F-terminated Si(111) (one F per surface Si atom), recoil ejection of Si from the surface, single MD trajectory, 13.01 eV outward normal recoil of Si (4 Si-Si surface bonds, depth 2.36 Å below the top atom), cell area 1.15 nm², 0 K by r2SCAN molecular dynamics => restoring force on Si at 5.8 fs 3.57 eV/Å, restoring force on Si at 12.03 fs 3.61 eV/Å, restoring force on Si at 17.71 fs 4.39 eV/Å, restoring force on Si at 25.49 fs 2.38 eV/Å, restoring force on Si at 34.48 fs 1.99 eV/Å, restoring force on Si at 42.85 fs 2.24 eV/Å